DFT results

An O atom (in C5H9O2; bonded to C, and to Si of the surface) of reacted tBuCOOH (split into C5H9O2 (on Si) and H (on O)) on dehydrated amorphous SiO2 surface exposing strained silicon atoms and bearing 1.4 free OH groups per square nanometer (coverage 0.69 per nm²) was studied in HSE06 ΔSCF on r2SCAN+rVV10 geometries (remark: its lab check passed, but had no case like this; one small patch, and a learned potential made the glass; the surface is metastable, as it has a lower form; other products may be lower), where its oxygen 1s ionisation energy referred to the adsorbate-free surface's vacuum level after calibration against a single measured line equals 539.04 eV and its O 1s binding energy shift relative to the substrate peak equals 0.88 eV. Within ωB97M-V//r2SCAN+rVV10, the reaction N-H* + HfCp2Me2 → N-Hf(C5H5)2Me* + CH4 (HfCp2Me2 = bis(cyclopentadienyl)dimethylhafnium) at a full inhibitor layer of acetylacetone (enol) (bound by Hacac + NH2* → C5H7O2* + NH3; 3.4 per nm²) on amorphous Si3N4 with 4.3×10¹⁴ cm⁻² NH2 and 4.3×10¹⁴ cm⁻² NH (1.16 nm² cell) (remark: not checked against measurements; from a constrained structure, not a true saddle; its edge-sharing tetrahedra may be unusually reactive; one patch of a glass that a learned potential made; the slab has a lower form) is found to have an ETS relative to the separated reactants of 7.31 eV, an ETS − EIS, with the adsorbed state as initial state (IS) of 8.16 eV and a shift of the transition-state energy by the inhibitor, inhibited less uninhibited surface, each at its best site of 7.18 eV. Within ωB97M-V//ωB97X-D3(BJ), the gas-phase dissociation InMe(NH2)2⁺ → In(NH2)2⁺ + CH3 (remark: not checked against measurements; a structure keeps a stray imaginary mode) is found to have an energy change on dissociation at 0 K of 1.24 eV. the hydrolysis of the Si–Cl bond in SiH(SiH3)2–Cl (a cluster model of halogen-etched silicon) in aqueous solution (3 further explicit waters, in pure water, associative path) was studied in ωB97M-V/C-PCM//B3LYP-D4 (remark: this method missed its lab check; no saddle was found, so a constrained structure stands in for it), where its G(TS1) − G(separated reactants) for Si–O formation at 25 °C equals 34.7 kJ mol⁻¹. the gas-phase reaction Al(hfac)Cl2 → Al(CF3)Cl2 + CF3C(O)CHCO (hfac: hexafluoroacetylacetonate) was studied in rev-vdW-DF2//PBE0-D3(BJ) (remark: not checked against measurements), where its enthalpy of reaction at 298 K equals 326.6 kJ mol⁻¹. An O atom (bonded to 1 In and 2 Ga; to 1 In and 3 Ga without the defect; 1.78 Å from the defect) at an O vacancy (charge +2; the missing O was bonded to 2 Ga and 1 Zn; nearest metals Ga at 2.3 Å, Zn at 2.4 Å, Ga at 2.4 Å, Ga at 3.1 Å and In at 3.5 Å) in InGaZnO4 in the amorphous state was studied in r2SCAN (remark: such values missed their lab check; a learned potential made the glass), where its ¹⁷O quadrupole coupling C_Q (eQV_zz/h) equals -4.75 MHz and its quadrupolar asymmetry parameter ηQ equals 0.86. The reaction Zr* + 4 F* + 3 SiCl4(g) → Zr vacancy + ZrFCl3(g) + 3 SiFCl3(g) at a top Zr atom (originally bonded to already come out onto the surface, 6.4 Å from its site, and has 6 F) on fluorinated (-111) surface of monoclinic ZrO2 with 18.0 F atoms per nm² (in a rebuilt form of the surface, 1.33 nm² cell) was studied in RPBE//r2SCAN+rVV10 (remark: r2SCAN+rVV10 missed its lab check on which materials etch; the surface has many rebuilt forms, and lower ones may exist; the surface is metastable, as it has a lower form), where its overall energy of reaction per atom etched equals 0.24 eV. Within r2SCAN+rVV10, a full inhibitor layer of hexafluoroacetylacetone (enol) (bound by Hhfac + OH* → C5HO2F6* + H2O) on amorphous Al2O3 with 7.2 OH per nm² (1.11 nm² cell, 2.7 molecules per nm²) (remark: one patch of a glass that a learned potential made; the slab has a lower form) is found to have an energy of the highest occupied electronic state of the slab with respect to the vacuum level of -7.06 eV and a conduction-band edge of the slab with respect to the vacuum level of -4.25 eV. the CH2CNC* fragmentation step giving CH2C* + CN* on an Ni(111) slab was studied in optB88-vdW//rev-vdW-DF2 (remark: the same calculation in rev-vdW-DF2 missed its lab check), where its forward activation barrier from the adsorbed reactant equals 0.40 eV. Within B2GP-PLYP-D3(BJ)//ωB97X-D3(BJ), the gas-phase dissociative electron attachment e⁻ + GeMeBr3 → GeMeBr2 + Br⁻ (remark: not checked against measurements) is found to have a reaction threshold energy from thermochemistry at 0 K of 0.12 eV. Within HSE06 on r2SCAN geometries, an O atom (bonded to 1 In and 3 Zn; 3.62 Å from the defect) at an O vacancy (charge +2; the missing O was bonded to 2 In and 1 Ga; nearest metals In at 2.2 Å, Ga at 2.5 Å, In at 2.5 Å, Zn at 3.4 Å and In at 3.9 Å) in amorphous indium gallium zinc oxide with an atomic ratio of In:Ga:Zn = 1:1:2 (remark: such values missed their lab check; a learned potential made the glass; includes a lasting rearrangement of the glass) is found to have a ¹⁷O quadrupole coupling C_Q (eQV_zz/h) of 0.88 MHz. The model's 8 Si atoms bonded to three O and one C in the amorphous SiO2 in a stack of SiO2 on the polar faces of 4H-SiC was studied in PBEsol on HSE06 geometries (remark: atoms' shifts narrowly missed their lab check; one small model of the interface; the frozen core made Si's shifts 12% too large in test molecules; includes this model's interface dipole), where its mean initial-state Si 2p binding-energy shift (relative to the mean line inside the 4H-SiC) equals 0.76 eV, its lowest initial-state Si 2p binding-energy shift (relative to the mean line inside the 4H-SiC) equals 0.38 eV and its highest initial-state Si 2p binding-energy shift (relative to the mean line inside the 4H-SiC) equals 1.00 eV. the (112) interface between twin-related β-Ga2O3 domains was studied in HSE06 (remark: not checked against measurements), where its interfacial work of separation equals 1.44 J/m^2. Within PBEsol, Ge-doped wurtzite Zn0.67Mg0.33O with Ge on 2.08% of cation sites and charge-compensating vacancies on 2.08% of cation sites (stress-free, one quasi-random Zn30Mg16GeO48 cell, single domain) (remark: the same calculation in r2SCAN+rVV10 missed its lab check) is found to have a piezoelectric coefficient d33 of 15.8 pm/V, a piezoelectric coefficient d31 of -6.9 pm/V, a piezoelectric coefficient d15 of -11.2 pm/V and a d33,f (clamped film, along c) of 8.00 pm/V. Within r2SCAN + harmonic transition-state theory, F_{i} diffusion in CoSi [P213] (under 1 bar each of HF and H2, as if the solution stayed dilute and no compound formed) (remark: not checked against measurements) is found to have a log10 P (permeability in atoms/m/s, T = 100 °C) of -66.7, a log10 P (permeability in atoms/m/s, T = 400 °C) of -28.9 and a log10 P (permeability in atoms/m/s, T = 800 °C) of -11.3. Within HSE06 on r2SCAN geometries, an In atom (bonded to 5 O at 2.07 to 2.13 Å) in amorphous In-Ga-Zn oxide (In:Ga:Zn = 2:1:2) (defect-free, quenched sample 4) (remark: such values missed their lab check, which had only other elements; a learned potential made the glass) is found to have a C_Q (e²qQ/h) of ¹¹⁵In of 217 MHz. Within CCSD(T)//ωB97X-D3(BJ), the gas-phase electron-impact dissociative ionization CF3OH + e⁻ → F⁺ + CF2OH + 2e⁻ (parent molecule: trifluoromethanol) is found to have a reaction threshold energy from thermochemistry at 0 K of 22.79 eV. the Σ9 (221)[1-10] symmetric tilt grain boundary in CsCl-type RhAl was studied in PBEsol (remark: not checked against measurements), where its grain boundary formation energy equals 1.506 J/m^2. Within RPBE ΔSCF on r2SCAN+rVV10 geometries, an F atom (in C4F6; bonded to C; F-C 1.34 Å; one of 2 alike) of reacted octafluorocyclobutane (split into C4F6 (on Ta) and 2 × F (on Ta)) on clean (100) facet of the cubic polymorph of TaN (distorted structure) (coverage 0.65 per nm²) (remark: not checked against measurements; the thin slab distorts; the surface is metastable, as it has a lower form; the slab is probably too thin, so it may be 0.4 eV off; other products may be lower) is found to have a F 1s BE shift (after adding the work function of the surface without adsorbates, reference: F attached to C in C4F8 vapor) of -2.69 eV. A ruthenium interstitial (Ru_{i}) in CaF2 [Fm-3m] (with the pure elements as reservoirs) was studied in rev-vdW-DF2 with HSE06 band edges (remark: a lower state may be missing; not checked against measurements), where its defect formation energy at mid-gap equals 6.18 eV and its energetically most favorable charge state, Fermi level halfway between VBM and CBM equals 1 e. Within one-shot HSE06 on r2SCAN+rVV10 orbitals and geometries, an isolated TiO2(001) slab of 6 cation layers cleaved from bulk anatase (I41/amd) (2×2 cell, with 3 × (O replaced by NH) on each face per 57 Å² cell) (remark: this method missed its lab check; sensitive to the arrangement of H; the k-mesh can miss a band edge) is found to have an ionization energy from the bulk VBM averaged over both surfaces of 7.49 eV. Dicarbonyl(methylcyclopentadienyl)(nitrosyl)molybdenum adsorbed on a full inhibitor layer of aniline (bound by aniline → C6H6N* + ½ H2; 2.0 per nm²) on bare tungsten(110) (1.48 nm² cell, gas at 10 Pa) was studied in transition-state theory on r2SCAN+rVV10 (remark: not checked against measurements; with estimated vibrations), where its log10 of the equilibrium fractional coverage by the intact molecule at 250 °C, ignoring reactions equals 0.0. MoH2(cyclo[C(CH2CH2)CHCHCHCH])(EtCp) adsorbed on Mo(110) was studied in r2SCAN+rVV10//rev-vdW-DF2 (remark: the same calculation in rev-vdW-DF2 missed its lab check), where its formation energy E_f with respect to solid molybdenum and gaseous CH4 and H2 equals 10.73 eV. Within harmonic transition-state theory on rev-vdW-DF2, COH(a) → CO(a) + H(a) on the Rh(211) facet (remark: this method missed its lab check on barriers) is found to have a log10 of the forward rate constant in s⁻¹ at 200 °C of 10.9, a log10 of the forward rate constant in s⁻¹ at 300 °C of 11.1, a log10 of the forward rate constant in s⁻¹ at 400 °C of 11.3 and a log₁₀(k_−1/s⁻¹), reverse step, per site with θ = 1 for each reacting adsorbate, T = 300 °C of 2.2.